Calculated properties

binary-encounter-Bethe (BEB) theory on G0W0 levels//ωB97X-D3(BJ) gives gaseous BH(NH2)2 (name: diaminoborane) (remark: not checked against measurements) an electron energy at the peak of the ionization cross section of 76 eV. binary-encounter-Bethe (BEB) theory on G0W0 levels//ωB97X-D3(BJ) gives gaseous HCNH (name: iminomethyl radical) (remark: not checked against measurements) an electron energy at the peak of the ionization cross section of 78 eV.